| Crystal | Symmetry | Case | Theory | Largest lasting magnetic moment of any d shell in the paramagnetic regime [μB] | Largest instantaneous d-shell moment m$_{inst}$ [μB] | Quasiparticle mass renormalisation |
|---|---|---|---|---|---|---|
| V$_{5}$S$_{4}$ | I4/m | +1% uniaxial deformation along [001] | PBEsol+DMFT | 0.248 | 1.863 | 1.322 |
| ScNbZn$_{4}$ | F-43m | - | PBEsol+DMFT | 1.075 | 2.090 | 1.442 |
| CrRh3 | Pm-3m | +2% biaxial strain in the (001) plane | PBEsol+DMFT | 1.790 | 2.716 | 2.609 |
| Nb2W5 | R-3m | - | PBEsol+DMFT | 0.027 | 1.702 | 1.022 |